Computed values

HSE06 on r²SCAN+rVV10 geometries gives a freestanding (110)-oriented rutile TiO2 (P42/mnm) film 4 cation layers thick (2×1 supercell, 1 NH3 adsorbed on each surface per 38 Å² cell) (remark: not checked against measurements; these methods wrongly put other TiO2 phases below rutile) an energy relative to the bulk rutile (P42/mnm) phase and free NH3 at 0 K of 30.2 meV per cation.